Calculated properties

At the DFT-LDA level, Ti3MoC3N (Cm) shows a density of states within about 0.4 eV of the Fermi energy of 0.368 states/eV per atom.
According to r2SCAN meta-GGA, P substituting for Ge (site 4 of 4) in SnGe (Cm) (1 in 16) has a density of states within about 0.4 eV of the Fermi energy of 0.190 states/eV per atom.
According to optPBE-vdW, In on the Mg site in tetragonal Ba2SrMg (P4/mmm, no. 123) (substitution level 1/8) has a density of states within about 0.4 eV of the Fermi energy of 1.283 states/eV per atom.
According to DFT (PBEsol), In on the Mg site in orthorhombic CaMg2Pt (Pnma, no. 62) (substitution level 1/16) has a density of states within about 0.4 eV of the Fermi energy of 0.470 states/eV per atom.
At the r2SCAN meta-GGA level, P on the Sb site in hexagonal Ca6PdSb2 (P-62m, no. 189) (substitution level 1/6) shows a density of states within about 0.4 eV of the Fermi energy of 0.539 states/eV per atom.
According to DFT (PBEsol), a neutral Ba-on-Sr antisite in BaSrZnAl (R3m) (28-atom cell) has a density of states within about 0.4 eV of the Fermi energy of 1.015 states/eV per atom.
At the r2SCAN meta-GGA level, neutral Ru on the Pt site (site 2 of 5) in tetragonal RuPt14Pd (P4/mmm, no. 123) (supercell of 32 atoms) shows a density of states within about 0.4 eV of the Fermi energy of 1.430 states/eV per atom.
According to mBEEF, a neutral Ag vacancy in tetragonal Sc2AgAl2 (P4/mbm, no. 127) (supercell of 30 atoms) has a density of states within about 0.4 eV of the Fermi energy of 0.653 states/eV per atom.
According to r2SCAN meta-GGA, Ge substituting for C (site 2 of 3) in Nb2Ti3C5 (R-3m) (1 in 20) has a density of states within about 0.4 eV of the Fermi energy of 0.301 states/eV per atom.
According to r2SCAN meta-GGA, neutral Al on the Zr site in orthorhombic ZrGaAl (Pnma, no. 62) (supercell of 24 atoms) has a density of states within about 0.4 eV of the Fermi energy of 0.346 states/eV per atom.
At the HSE06 hybrid DFT level, monoclinic HfSc5Ru8In2 (P2/m, no. 10) shows a density of states within about 0.4 eV of the Fermi energy of 0.455 states/eV per atom and an energy of mixing ΔE_mix (reference states: Hf3Ru4In and Sc3Ru4In, both in space group R-3m) of -14.33 meV atom⁻¹.
At the HSE06 hybrid DFT level, Sr on the Ba site (site 2 of 4) in trigonal Ba7Al13 (P-3m1, no. 164) (substitution level 1/14) shows a density of states within about 0.4 eV of the Fermi energy of 0.373 states/eV per atom.
At the AM05+SOC level, Zr on the Ti site in tetragonal TiAuAl2 (P4/mmm, no. 123) (25% Zr doping) shows a density of states within about 0.4 eV of the Fermi energy of 0.466 states/eV per atom.
According to HSE06 hybrid DFT, Cd on the Ag site in tetragonal Zr4Ag (I4/mmm, no. 139) (substitution level 1/5) has a density of states within about 0.4 eV of the Fermi energy of 0.808 states/eV per atom.
At the r2SCAN+D3(BJ)-ATM+SOC level, ScHfMo4 (F-43m) shows a density of states within about 0.4 eV of the Fermi energy of 0.780 states/eV per atom.
According to r2SCAN+rVV10, hexagonal Zr2PtPdAl2 (P-6m2, no. 187) has a density of states within about 0.4 eV of the Fermi energy of 0.591 states/eV per atom.
According to r2SCAN meta-GGA, cubic V3Al (Pm-3n, no. 223) has a density of states within about 0.4 eV of the Fermi energy of 1.204 states/eV per atom, a spin polarization near the Fermi level of -14.04 % and a maximum local spin moment of 0.461 μB.
At the HSE06+D3(BJ) level, tetragonal Nb2Te (P4/nmm, no. 129) shows a density of states within about 0.4 eV of the Fermi energy of 0.482 states/eV per atom.
According to r2SCAN meta-GGA, neutral Pt on the Zn site (site 3 of 3) in monoclinic PtZn3 (C2/m, no. 12) (supercell of 32 atoms) has a density of states within about 0.4 eV of the Fermi energy of 0.299 states/eV per atom.
At the r2SCAN+SOC level, neutral interstitial N in tetragonal Mg2TiSn (P4/mmm, no. 123) (supercell of 32 atoms) shows a density of states within about 0.4 eV of the Fermi energy of 0.634 states/eV per atom.
According to SCAN, neutral Al on the Au site in hexagonal HfAuAl (P-6m2, no. 187) (supercell of 36 atoms) has a density of states within about 0.4 eV of the Fermi energy of 0.452 states/eV per atom.
At the r2SCAN+rVV10 level, Ca2Cu4Zn3Al (P-4m2) shows a density of states within about 0.4 eV of the Fermi energy of 0.427 states/eV per atom.
At the r2SCAN+rVV10 level, Bi on the Co site in Heusler FeCo2Ge (Fm-3m, no. 225) (substitution level 1/16) shows a density of states within about 0.4 eV of the Fermi energy of 0.433 states/eV per atom, a spin polarization near the Fermi level of -33.78 %, a total magnetization of the cell of 47.79 μB and a maximum local spin moment of 3.175 μB.
At the BEEF-vdW level, neutral Sc on the Zn site (site 2 of 3) in orthorhombic Sc6Zn5Si (Cmmm, no. 65) (supercell of 36 atoms) shows a density of states within about 0.4 eV of the Fermi energy of 0.878 states/eV per atom.
At the N12 level, As on the Si site in cubic Mo6GaSi (Pm-3, no. 200) (substitution level 1/4) shows a density of states within about 0.4 eV of the Fermi energy of 0.496 states/eV per atom.
According to r2SCAN meta-GGA, La on the Ca site (next to 8 Ag) in tetragonal Ca3Ag2Ga (P4/mmm, no. 123) (3.7% La doping) has a density of states within about 0.4 eV of the Fermi energy of 0.589 states/eV per atom.
According to DFT (PBEsol), neutral Ir on the Cu site in tetragonal Sc2IrCu (P4/mmm, no. 123) (supercell of 32 atoms) has a density of states within about 0.4 eV of the Fermi energy of 0.560 states/eV per atom.
At the HSE06 hybrid DFT level, a neutral Ti-on-W antisite (next to 4 Ti and 4 W) in Ti3W5 (C2/m) (24-atom cell) shows a density of states within about 0.4 eV of the Fermi energy of 0.766 states/eV per atom.
At the TM level, tetragonal UCu4Al8 (I4/mmm, no. 139) shows a density of states within about 0.4 eV of the Fermi energy of 0.511 states/eV per atom, a spin polarization near the Fermi level of 35.71 % and a maximum local spin moment of 2.345 μB.
At the HSE06 hybrid DFT level, W substituting for Ti (site 1 of 3) in Ti4Ni3 (R-3) (1 in 16) shows a density of states within about 0.4 eV of the Fermi energy of 0.733 states/eV per atom.
At the optB88-vdW level, rhombohedral ordered Zr0.5Ti0.5VN2 (R-3m, no. 166) shows a density of states within about 0.4 eV of the Fermi energy of 0.663 states/eV per atom.
At the r2SCAN meta-GGA level, neutral interstitial B in orthorhombic Pt2NiCu9 (Cmmm, no. 65) (supercell of 24 atoms) shows a density of states within about 0.4 eV of the Fermi energy of 0.322 states/eV per atom.